DFT results

Calculations on the reaction O-SiH2(NHtBu)* + iPrOH → O-SiH2(OiPr)* + tBuNH2 (co-reactant's ligand exchange; following O-H* + SiH2(NHtBu)2 → O-SiH2(NHtBu)* + tBuNH2; the grafted Si is bonded to one O of the surface) on α-cristobalite SiO2(101) surface with 4.9 single silanol groups/nm² (in-plane supercell area of 1.63 nm²) with r2SCAN+rVV10 yield a position of the slab's highest filled level on the vacuum scale prior to the reaction step of -6.45 eV, a vacuum-aligned lowest empty level of the slab before the surface reaction of -1.18 eV and an outward dipole moment of the cell at the transition state relative to the unreacted surface of 0.34 e Å.
With ωB97M-V/SMD//B3LYP-D4, we obtain for the second transition state in the aqueous cleavage of the Si-O bond of SiF-O at a corner of the cube Si8O12, whose other corners bear H (a cluster model of SiO2) by HF with H3O⁺ (3 further explicit waters, etchant at 1 mol/L, its parts already together, associative path; at this point: Si-O breaks and H transfer) a Wiberg index of the scissile Si–O bond to the leaving group of 0.42, an IAO-derived charge of the silicon center of 1.98 e and an IAO atomic charge on the departing O atom of -0.91 e.
With optB88-vdW//rev-vdW-DF2, we obtain for SiBr4* → SiBr3* + Br* on Si-terminated Mo3Si(110) with 11.8 Si/nm² preadsorbed (in-plane cell area 1.35 nm²) (remark: the same calculation in rev-vdW-DF2 missed its lab check on clean surfaces' barriers; the surface itself rearranges; the saddle is mainly another motion than the bond's breaking) a reverse barrier referenced to the products adsorbed separately of 1.38 eV.
Calculations on AlH2(CH2CHCH2) adspecies on the Al termination of NiAl(100) with RPBE//rev-vdW-DF2 (remark: the same calculation in rev-vdW-DF2 missed its lab check on binding energies; some starts fell apart, so it may be short-lived) yield an adsorption Gibbs free energy ΔG_ads(T, p) at T = 200 °C and p = 10 Pa, harmonic approximation of -0.87 eV, an adsorption Gibbs free energy ΔG_ads(T, p) at T = 300 °C and p = 10 Pa, harmonic approximation of -0.57 eV and an adsorption Gibbs free energy ΔG_ads(T, p) at T = 400 °C and p = 10 Pa, harmonic approximation of -0.26 eV.